Calculated properties

* a-InGaZnO4 at a low density of 4.75 g/cm³, O atom (of a hydroxyl; neighbours Zn at 2.11 Å (which has 4 O), In at 2.24 Å (5 O), Zn at 2.25 Å (4 O); H at 0.975 Å; 0.98 Å from the defect) at interstitial H (charge +1; as a hydroxyl; nearest metals Zn at 2.4 Å, Zn at 2.4 Å, Ga at 2.7 Å, In at 2.9 Å and Zn at 3.4 Å): r2SCAN (remark: not checked against measurements; a learned potential made the glass; without the cell's charged background, about 0.2 eV higher per unit of positive charge; with the core hole its sign may differ) initial-state chemical shift of the O 1s binding energy from its mean in the defect-free film 0.96 eV, O 1s binding energy shift without final-state effects, relative to the same atom in the absence of the defect 1.51 eV